First-principles data

At the DFT (r2SCAN) level, In2TeS4 (space group I4/m) shows a K0 of 21 GPa.

At the r2SCAN+rVV10 level, (C5H9N4)(CH3O3S)·H2O (space group P-1) shows a K0 of 12 GPa.

At the r2SCAN+U level, ordered Ni5Sn0.5Ge0.5O10B2 (space group P2_1/m) shows a K0 of 186 GPa.

At the r2SCAN+U level, Li3Ti2V3O10 (space group C2/m) shows a K0 of 101 GPa.

According to DFT (r2SCAN), Ti3Ni4Zn (space group R-3m) has a K0 of 171 GPa.

According to r2SCAN+U, CsCrV2O7 (space group P2/c) has a K0 of 69 GPa.

According to DFT (r2SCAN), Ti2AuAl (space group P4/mmm) has a K0 of 138 GPa.

According to DFT (r2SCAN), Ca6Sn2NF (space group Fm-3m) has a K0 of 50 GPa.